HSE06+D3 gives Ge3TeSe2 (Cmc21) a ρ of 5.84 g/cm^3 and an energy relative to competing phases of 16 meV atom⁻¹.

r2SCAN predicts that Cd1 Pt15 Si8 (I-4m2) has a ΔEf of -0.67 eV atom⁻¹.

HSE06 gives Cs1 O6 Sb1 Te1 (P312) a theoretical E_gap of 4.58 eV.

r2SCAN predicts that the Ge1 Nb3 (100) surface (P42/n) has a surface formation energy of 2.30 J m⁻².